Al4AsP3O16 [I-4] / PBEsol (remark: doubtful) / hole eff. mass (directional harmonic avg.) 5.334 m₀
GaAlO3 [R32] / PBEsol / hole eff. mass (directional harmonic avg.) 1.535 m₀
Sb₂OS₂ [C2/m] / optB88-vdW / hole eff. mass (directional harmonic avg.) 1.429 m₀
AgSbBr₄ [P2/m] / PBE+D3(BJ) (remark: doubtful) / hole eff. mass (directional harmonic avg.) 1.470 m₀
CsAlS2 [C2/c] / LDA / hole eff. mass (directional harmonic avg.) 1.698 m₀ / ω_max(Γ) of the simulation cell 526.4 1/cm
SnPtS4 [C2/m] / GLLB-SC / hole eff. mass (directional harmonic avg.) 0.636 m₀
2H-MoTe₂, sheet, 3 layers / GLLB-SC (remark: doubtful) / hole eff. mass (directional harmonic avg.) 0.671 m₀
InTe [R3m], sheet, 2 layers / vdW-DF-cx / hole eff. mass (directional harmonic avg.) 1.349 m₀
Sb₂Se₂S [Pnma] / LDA / hole eff. mass (directional harmonic avg.) 0.459 m₀
Bi3SbSeTe5 [Cm], sheet, 1 layer / r2SCAN+D3(BJ) / hole eff. mass (directional harmonic avg.) 0.485 m₀
Be3ZnSSe3 [R3m] / PBEsol+D3(BJ)+U / hole eff. mass (directional harmonic avg.) 0.389 m₀
ZnSiN₂ [R3m] / PBE / hole eff. mass (directional harmonic avg.) 0.533 m₀ / Hill-averaged shear modulus GH 90.38 GPa / Young's modulus E in the Hill approximation 229.8 GPa / c11 313.5 GPa / c12 109.5 GPa